Calculated properties

AuLuTe2 (space group R-3m); DFT (PBEsol); compression modulus: 40 GPa
Al2FePd (space group P4/mmm); MACE-MPA-0 (machine-learned potential); compression modulus: 176 GPa
InCu2Sn4 (space group R-3m); SevenNet-0 (machine-learned potential); compression modulus: 47 GPa
Ag2CaInS4 (space group I-42m); PET-MAD-S 1.6 (machine-learned potential); compression modulus: 55 GPa
wolframite-type gallium tantalate; MACE-MPA-0 (machine-learned potential); compression modulus: 185 GPa
CGe2Pb2Si (space group P3m1); HSE03; compression modulus: 61 GPa
MgSe4Tl2 (space group R-3m); rVV10; compression modulus: 32 GPa
Y3Sc2GaN6 (space group Cmmm); r2SCAN meta-GGA; compression modulus: 180 GPa